Simulation summary

Crystal, System, Functional, Remark, Result
the gas-phase dissociative electron attachment e⁻ + Si(NH2)3 → Si(NH2)2 + NH2⁻, -, ωB97M-V//ωB97X-D3(BJ), not checked against measurements, minimum energy thermochemically required for the reaction at 0 K 1.60 eV
4H-SiC(000-1) with single-bilayer steps and hydrogen passivation everywhere but the reaction site, "reaction NH2* → NH* + H* (decomposition of an adsorbed fragment; the group's H moves to a surface Si atom that is two bonds from its site) at two neighbouring atoms of a step's edge (Si-NH2 and bare Si), 2.62 nm² cell", HSE06-D3(BJ)//r²SCAN+rVV10 with a ωB97M-V cluster correction, not checked against measurements, energy of reaction 0.86 eV
"loss of one Cl atom from adsorbed Al(CH3)Cl2 to the Al/Sc-terminated Al3Sc(111) surface, leaving Al(CH3)Cl* and Cl*", -, rev-vdW-DF2, this method missed its lab check, forward activation barrier from the adsorbed reactant 0.04 eV; apparent activation energy relative to the gas-phase reactant -1.65 eV
cobalt interstitial in amorphous TiO2, "charge +3, mean over cells", DD-PBE0 on r²SCAN geometries, not checked against measurements; a learned potential made the glass; an electronic state is unsure, energy barrier to migrate 10 Å from the most stable site 2.14 eV